{"formula": "clean surface of amorphous InGaZnO4", "case": "etch step CHF3(g) → CHF2 (on 1 O) + F (on 1 Ga), with the surface's O-Ga parted (CHF3 breaking its C-F bond), surface area of 1.16 nm² per cell", "xc": "r2SCAN+rVV10", "remark": "one patch of a glass that a learned potential made", "r(F-C) at the TS, bond broken [angstrom]": 2.23, "lower bound on the imaginary-mode wavenumber of the transition state [cm^-1]": 379}
{"formula": "clean InP(110)", "case": "etch step CH3F(g) → CH3 (on 1 P) + F (on 1 In) (CH3F breaking its C-F bond), surface area of 1.47 nm² per cell", "xc": "r2SCAN+rVV10", "r(F-C) at the TS, bond broken [angstrom]": 1.81, "lower bound on the imaginary-mode wavenumber of the transition state [cm^-1]": 503}